r2SCAN run on MgNi2Pd8 in P-1 finished: local magnetic moment on Ni = 1.16 μ_B
r2SCAN run on tetragonal MnFe2GeH in P4/mmm finished: local magnetic moment on Mn = 2.67 μ_B, local magnetic moment on Fe = 2.33 μ_B, local magnetic moment on Ge = -0.15 μ_B
r2SCAN run on trigonal BaEuZn2O2Se2 in P3m1 finished: local magnetic moment on Eu = 6.66 μ_B
r2SCAN+rVV10 run on cubic cesium potassium americium bromide Cs2KAmBr6 in Fm-3m finished: local magnetic moment on Am = 5.82 μ_B
r2SCAN run on orthorhombic Y6CoSn2 intermetallic in Imm2 finished: local magnetic moment on Sn = -0.06 μ_B
r2SCAN run on trigonal KMgNiIO6 in P312 finished: local magnetic moment on Ni = 1.64 μ_B, local magnetic moment on O = 0.05 μ_B
r2SCAN+U run on Ca2VO4 in Pbam finished: local magnetic moment on V = 0.80 μ_B
r2SCAN run on V2Rh3Pt3 in Pmmm finished: local magnetic moment on V = 1.17 μ_B